## SiO₂(101) surface (α-cristobalite) bearing 4.9 OH/nm² as single silanols, reaction O-WF5* + BH3 → O-WHF4* + BH2F (ligand swap with a co-reactant; following O-H* + WF6 → O-WF5* + HF; the grafted W is bonded to one O of the surface), 1.63 nm² cell
rev-vdW-DF2//r²SCAN+rVV10 results
remark: not checked against measurements; a higher saddle may lie on the way; a lower path may exist
Ea from the adsorbed state: 0.93 eV
apparent activation energy (TS relative to the separated reactants): 0.07 eV
reverse activation energy from an intermediate: 0.46 eV
Ea,overall incl. desorption (largest energy increase from any state to a later one): 1.09 eV